Calculated properties

Crystal	System	Functional	Remark	Shortest distance from the molecule's Mo to the surface's O [Å]	Shortest distance from the molecule's Cl to the surface's Hf [Å]	Shortest distance from the molecule's Cl to the surface's H [Å]	Elongation of the molecule's most stretched Mo-Cl bond on adsorption [%]	Net Bader charge of the adsorbed molecule [e]
aminated monoclinic HfO2(001), with 3.8 bridging NH2 and 3.8 bridging OH per nm²	MoOCl4 adsorbed, 1.06 nm² cell	r2SCAN+rVV10	the slab has a lower form	1.93	2.76	2.22	11	-0.32